Computed values

Zn2Al3Sb3Te2 in C2 / an optimally tuned hybrid (PBE-based) / SR exact-exchange weight from optimal tuning: 28.8 % / spread Ω of the Wannier function used in the optimal tuning: 4.11 Å²
ordered Ta0.75Nb0.25O5As in P2_1 / an optimally tuned hybrid (PBE-based) / SR exact-exchange weight from optimal tuning: 29.6 % / spread Ω of the Wannier function used in the optimal tuning: 0.93 Å²
Ca3GeO in R-3m / an optimally tuned hybrid (PBE-based) / SR exact-exchange weight from optimal tuning: 22.1 % / spread Ω of the Wannier function used in the optimal tuning: 5.01 Å²
HgZn2Te3 in Cc / an optimally tuned hybrid (PBE-based) / SR exact-exchange weight from optimal tuning: 29.9 % / spread Ω of the Wannier function used in the optimal tuning: 4.04 Å²
TlBiO3 in Pca2_1 / an optimally tuned hybrid (PBE-based) / SR exact-exchange weight from optimal tuning: 15.5 % / spread Ω of the Wannier function used in the optimal tuning: 1.35 Å²
CuAl2PN4 in Pnma / an optimally tuned hybrid (PBE-based) / SR exact-exchange weight from optimal tuning: 28.9 % / spread Ω of the Wannier function used in the optimal tuning: 2.75 Å²
K2HgTe in Fm-3m / an optimally tuned hybrid (PBE-based) / SR exact-exchange weight from optimal tuning: 32.3 % / spread Ω of the Wannier function used in the optimal tuning: 4.69 Å²
Sr2CuAsTe in P63/mmc / an optimally tuned hybrid (PBE-based) / SR exact-exchange weight from optimal tuning: 27.6 % / spread Ω of the Wannier function used in the optimal tuning: 3.65 Å²